{"formula": "reactant complex of the gas-phase reaction Si(CH3)3(NHSi(CH3)3) + Si(NH2)4 → Si(CH3)3(NH2) + Si(CH3)3(NHSi(NH2)3)", "case": "singlet; second reactant: a molecular model of an amino group; surface modeled: silicon nitride", "xc": "r²SCAN-D4//ωB97X-D3(BJ)", "remark": "not checked against measurements", "298 K enthalpy referenced to the isolated reactants [kJ/mol]": -27.8}
{"formula": "interstitial K atom in porous organosilicate glass (SiCOH) with two methyls per three Si atoms", "case": "charge q = +1, average of all cells", "xc": "RPA on r²SCAN's orbitals", "remark": "not checked against measurements; the glass is a bond-switching model; from 1 of 3 cells", "correction to the r2SCAN barrier for migrating 10 Å from the lowest-energy site [eV]": 0.02}
{"formula": "amorphous phase of In-Ga-Zn-O with 1:1:2 cation stoichiometry", "case": "Zn atom (bonded to 4 O; 3.57 Å from the defect) at an O vacancy (charge 0; the missing O was bonded to 1 In, 1 Ga and 2 Zn; nearest metals Zn at 1.6 Å, In at 1.9 Å, Zn at 2.3 Å, Ga at 2.5 Å and Zn at 3.2 Å)", "xc": "LAK on r²SCAN geometries", "remark": "such values missed their lab check; a learned potential made the glass; it may ionize in a larger cell; includes a lasting rearrangement of the glass; the sign means little, as η is near 1", "zinc-67 quadrupolar coupling C_Q [MHz]": -17.0}
{"formula": "amorphous phosphosilicate with a 1:8 phosphorus-to-silicon atom ratio (represented by Si32P4O74)", "case": "reaction P-O + NH3 → P-NH2 + H-O of one molecule with one P-O bond, breaking one 1.58 Å bond, chosen for its low saddle-point energy, between an attacked P with 4 O ligands and a leaving O linking 2 P at an angle of 132°", "xc": "rev-vdW-DF2 on r²SCAN+rVV10 geometries", "remark": "barely checked against measurements; the glass is a bond-switching model; probably about 0.2 eV too low, to judge by coupled cluster on molecules", "saddle-point energy (isolated molecule + pristine glass taken as zero) [eV]": 1.15}
{"formula": "amorphous InGaZnO4", "case": "O atom (bonded to 3 In and 1 Zn; 3.41 Å from the defect) at an O vacancy (charge 0; the missing O was bonded to 2 Ga and 1 Zn; nearest metals Ga at 1.6 Å, Ga at 1.6 Å, Zn at 2.0 Å, Zn at 3.8 Å and In at 3.8 Å)", "xc": "LAK on r²SCAN geometries", "remark": "such values missed their lab check; a learned potential made the glass", "¹⁷O C_Q [MHz]": 2.34}
{"formula": "amorphous phase of In-Ga-Zn-O with 2:3:1 cation stoichiometry", "case": "O atom (bonded to 1 In, 1 Ga and 1 Zn; 2.84 Å from the defect) at interstitial H (charge -1; as H on metal; nearest metals Zn at 1.6 Å, Ga at 1.9 Å, Zn at 2.3 Å, Ga at 2.8 Å and Ga at 3.0 Å)", "xc": "DFT-r2SCAN", "remark": "not checked against measurements; a learned potential made the glass; usually not the lowest form at this charge; without the cell's charged background, about 0.2 eV higher per unit of positive charge; with the core hole its sign may differ", "O 1s binding energy shift without final-state effects, relative to the O average in the defect-free film [eV]": -0.22, "defect-induced initial-state shift in the O 1s binding energy of the same atom [eV]": -0.28}
{"formula": "O_i defect in amorphous In-Ga oxide, cation ratio In:Ga = 1:2", "case": "peroxide-type site, coordination in charge state 0: O_a (Ga 1.83 Å, In 2.26 Å), O_b (In 2.14 Å, In 2.45 Å), Fermi level: CBM, reference: ½O2", "xc": "DFT-HSE06", "remark": "a learned potential made the glass; not checked against measurements, and a related check on crystals missed; a single hole may be bound too weakly; one site in one model; includes a lasting rearrangement of the glass", "energy of formation for charge state -1 [eV]": 0.14}
{"formula": "a free-standing (010) film of 6 cation layers cut from polar orthorhombic (Pca21) ZrO2", "case": "polar axis c, at +1.5% biaxial strain, bare", "xc": "HSE06 on r²SCAN+rVV10 geometries", "remark": "this method missed its lab check; it may have no barrier to the lower form; only metastable; the k-mesh can miss a band edge", "IE from the bulk valence band edge (two-face mean) [eV]": 8.52}
{"formula": "gaseous TeO2⁻", "case": "doublet, anion of: tellurium dioxide", "xc": "ωB97X-D3(BJ)", "central atom–ligand distance d(Te–O) [angstrom]": 1.831, "bond angle ∠(O–Te–O) [degrees]": 109}
{"formula": "ZrHfO4", "sg": "#7", "case": "Co substitutional on Hf, spin-polarized, total moment 4 μB at charge state +1 and 5 μB at charge state 0, not the lowest-energy structure but a metastable one at charge state +1", "xc": "DD-r²SCAN", "remark": "the same atoms are lower as another defect; may be a broken-symmetry spin state; such values missed their lab check", "effective harmonic phonon energy of the q = +1 potential energy curve in the +1/0 configuration coordinate diagram [meV]": 27, "ΔE_rel at q = 0, initial geometry q = +1 [eV]": 1.30, "dimensionless Huang–Rhys coupling constant S for the defect relaxing in charge state 0 from its charge +1 geometry": 38, "effective harmonic phonon energy of the q = 0 potential energy curve in the +1/0 configuration coordinate diagram [meV]": 29, "full width at half maximum of the emission band at 0 K for electron capture at charge +1 [eV]": 0.54}
{"formula": "antipolar orthorhombic HfO2 (space group Pbca) in which aluminum and cerium substitute for 12.5% and 6.25% of the cations, respectively, and 3.12% of the oxygen sites are left empty to compensate", "case": "fully relaxed, single Hf26Al4Ce2O62 SQS", "xc": "r²SCAN+rVV10", "effective coordination number (ECN) of O": 3.3, "mean O bond length [angstrom]": 2.099}
{"formula": "P21/c ZrO2 with 3.12% of the cations replaced by Gd and 3.12% by Ta", "case": "fully relaxed, single Zr30GdTaO64 SQS", "xc": "r²SCAN+rVV10", "monoclinic angle [degrees]": 99.0, "cell volume divided by the number of cation sites [Å^3]": 35.10}
{"formula": "Br loss from TiBr2* to give TiBr* and Br* on Si-terminated C49-TiSi2(021) (a axis shortest, b axis longest)", "xc": "r²SCAN+rVV10//rev-vdW-DF2", "remark": "this method puts whole depositions too far uphill", "reaction energy with each species adsorbed separately [eV]": -0.36}
{"formula": "the reaction CH2CC* → CHCC* + H* on Si-terminated Mo5Si3(110)", "xc": "rev-vdW-DF2", "remark": "this method missed its lab check", "activation energy (E_a) relative to the adsorbed reactant state [eV]": 1.09}
{"formula": "gas-phase dissociation Ir(hfac)(CO)⁺ → Ir(CO) + hfac⁺ (rearranged)", "case": "hfac: hexafluoroacetylacetonato", "xc": "ωB97M-V//ωB97X-D3(BJ)", "remark": "not checked against measurements", "energy change on dissociation at 0 K [eV]": 5.45}
{"formula": "ZrF4 on hydroxylated α-Al2O3(0001) with 15.3 bridging OH per nm²", "case": "non-dissociative adsorption, θ = 0.73 nm⁻²", "xc": "r²SCAN+rVV10", "shortest interfacial Zr-O bond, adsorbate Zr to substrate O [angstrom]": 2.38, "O-H(surf)···F hydrogen bond length (shortest, H···F) [angstrom]": 1.65, "maximum adsorption-induced Zr–F bond length change [angstrom]": 0.107}